DFT results

[r2SCAN+rVV10] CsRb2K3Cl6 (space group C2/m): energy separation between the two highest valence bands = 0.00 eV
[r2SCAN+rVV10] ZrBr4 (space group #13): energy separation between the two highest valence bands = 0.00 eV
[r2SCAN+rVV10] Rb2CeSe3 (space group C2/m): energy separation between the two highest valence bands = 0.03 eV
[r2SCAN+rVV10] ZrSn2Br8 (space group #12): energy separation between the two highest valence bands = 0.11 eV
[r2SCAN+rVV10] Sr2CeS4 (space group #55): energy separation between the two highest valence bands = 0.00 eV
[DFT-r2SCAN] Na2HfTe3O12 (space group R-3m): energy separation between the two highest valence bands = 0.00 eV
[DFT-r2SCAN] PbSeO3 (space group #14): energy separation between the two highest valence bands = 0.00 eV
[r2SCAN+rVV10] C6H16F2N4O2 (space group #1): energy separation between the two highest valence bands = 0.01 eV
[DFT-r2SCAN] RbCuO (space group #139): energy separation between the two highest valence bands = 0.32 eV
[r2SCAN+rVV10] C5H6N4O3 (space group #14): energy separation between the two highest valence bands = 0.00 eV
[r2SCAN+rVV10] Rb2DyTmSe4 (space group #10): energy separation between the two highest valence bands = 0.00 eV
[DFT-r2SCAN] CuAlGeS4 (space group #82): energy separation between the two highest valence bands = 0.00 eV
[DFT-r2SCAN] SrAlNbO5 (space group #15): energy separation between the two highest valence bands = 0.12 eV
[r2SCAN+rVV10] Tl3Y2ScTe6 (space group #12): energy separation between the two highest valence bands = 0.92 eV
[r2SCAN+rVV10] Cs3KS4 (space group #71): energy separation between the two highest valence bands = 0.04 eV
[r2SCAN+rVV10] Tl2TiBr6 (space group #225): energy separation between the two highest valence bands = 0.00 eV
[DFT-r2SCAN] SrAg2MgF6 (space group P21/c): energy separation between the two highest valence bands = 0.00 eV
[r2SCAN+rVV10] CsMg4Sb2As (space group P4/mmm): energy separation between the two highest valence bands = 0.00 eV
[DFT-r2SCAN] RbMgAlF6 (space group Imma): energy separation between the two highest valence bands = 0.00 eV
[r2SCAN+rVV10] NdTmH2Br4 (space group #187): energy separation between the two highest valence bands = 0.45 eV
[r2SCAN+rVV10] Ca5MgTe6 (space group #12): energy separation between the two highest valence bands = 0.00 eV
[r2SCAN+rVV10] C20H36N6NiS2 (space group P-1): energy separation between the two highest valence bands = 0.00 eV
[r2SCAN+rVV10] Rb5CuAs2 (space group #194): energy separation between the two highest valence bands = 0.00 eV
[DFT-r2SCAN] BaScBSe4 (space group #11): energy separation between the two highest valence bands = 0.62 eV